Computed values

- ScTaO4 (scandium tantalate) (I-4m2), +1.5% uniaxial strain along [100]: r2SCAN meta-GGA hole mass (harmonic mean over directions) 1.877 m_e, energy relative to the unstrained cell 2.818 meV/atom, uniaxial stress, positive in tension 4.719 GPa
- B2PN, freestanding sheet, -1.5% biaxial strain in its plane: GFN1-xTB (tight binding) (remark: without LO-TO splitting) top optical phonon 1258 cm-1
- ordered In0.5Al0.5Sb (P3m1): DFT-LDA shear modulus (Hill average) 26.68 GPa, Young's modulus (Hill average) 68.39 GPa, elastic constant C11 92.51 GPa, elastic constant C12 34.63 GPa, elastic constant C13 29.31 GPa
- Ir11Ni (P-6m2), +2.4% uniaxial strain along [1-100]: DFT-LDA theoretical band gap 0.0 eV
- ordered Ge0.5Si0.5O2 (Cmmm): DFT (PBE) volume 9 Å³/atom
- ordered Hf0.75Zr0.25O2 (Pm-3m): DFT (PBEsol) volume 11 Å³/atom
- ordered InSe0.5S0.5 (P-6m2), -0.8% biaxial strain in the (0001) plane: PBE+D3(BJ) strain normal to the (0001) plane 0.529 %
- ordered Hf0.4Zr0.6O2 (I4/mmm): PW91 (remark: doubtful) hole mass (harmonic mean over directions) 0.723 m_e
- FeNiSi2 (Pmn21), -4.5% biaxial strain in the (001) plane: DFT (PBEsol) energy relative to the unstrained cell 56.87 meV/atom, mean in-plane stress, positive in tension -17.94 GPa
- AlB2P2As (I-4m2): DFT (PBE) elastic constant C13 65.22 GPa, elastic constant C33 239.2 GPa, elastic constant C44 101.7 GPa
- ordered Zn0.5Cd0.5Se0.75Te0.25 (Pmm2): SevenNet-l3i5 (machine-learned potential) shear modulus (Hill average) 16.95 GPa, Young's modulus (Hill average) 45.41 GPa, Poisson's ratio (Hill average) 0.340, longitudinal speed of sound in a polycrystal 3.623 km/s, transverse speed of sound in a polycrystal 1.784 km/s, elastic Debye temperature 196.2 K
- ordered Ge0.5Si0.5P (Cm), +3% biaxial strain in the (010) plane: DFT (PBEsol) lattice constant a 6.709 Å, lattice constant b 3.422 Å, lattice constant c 6.731 Å, density 3.880 g/cm³, mean distance to the nearest neighbour 2.379 Å, shortest distance from Si to its first shell of neighbours 2.347 Å
- Ba2HfPbO6 (P4/mmm), +0.75% biaxial strain in the (001) plane: SCAN mean electron mass 0.20 m_e
- Ni3Ag3Al2 (Pmm2): DFT (PBE) density of states within about 0.2 eV of the Fermi level 0.556 states/eV per atom
- ordered Ge0.5Si2Sn0.5C2 (Imm2), +1% biaxial strain in the (001) plane: DFT-LDA density of states within about 0.2 eV of the Fermi level 0.092 states/eV per atom, mean in-plane stress, positive in tension 2.945 GPa
- MgSbF5 (P21/c): r2SCAN meta-GGA (remark: doubtful) hole mass (harmonic mean over directions) 3.089 m_e